First-principles data

r2SCAN+rVV10 predicts that an interstitial molybdenum atom in orthorhombic Sb2Se3 in #62 has a Bader charge of the Mo atom in charge state -4 of 0.58 e.